Ba2Mg4AgSn3 (P-4m2) by r2SCAN → ρ 4.84 g/cm³
beta-rubidium carbonate by r2SCAN (remark: elastically unstable) → ρ 3.45 g/cm³; vs lab value: Rb2CO3 (P21/c): density 3.468 g/cm³